First-principles data

We ran G₀W₀@r2SCAN (with r2SCAN's spin-orbit coupling added) on SnBrF [Ama2] and found that its computed lowest direct energy gap at the G0W0 level including spin–orbit interaction is 4.63 eV and its computed G₀W₀+SOC gap difference Eg(direct) − Eg(fundamental) is 0.02 eV. When CdBaO2 [Cmcm, no. 63] is calculated with G₀W₀@r2SCAN (with r2SCAN's spin-orbit coupling added), the computed lowest direct energy gap at the G0W0 level including spin–orbit interaction is 3.01 eV and the computed G₀W₀+SOC gap difference Eg(direct) − Eg(fundamental) is 0.30 eV. We ran G₀W₀@r2SCAN (with r2SCAN's spin-orbit coupling added) on InAsF6 [R-3, no. 148] and found that its computed lowest direct energy gap at the G0W0 level including spin–orbit interaction is 7.21 eV and its computed G₀W₀+SOC gap difference Eg(direct) − Eg(fundamental) is 0.15 eV. We ran G₀W₀@r2SCAN (with r2SCAN's spin-orbit coupling added) on LaOI [P4/nmm, no. 129] and found that its computed lowest direct energy gap at the G0W0 level including spin–orbit interaction is 5.82 eV and its computed G₀W₀+SOC gap difference Eg(direct) − Eg(fundamental) is 0.00 eV.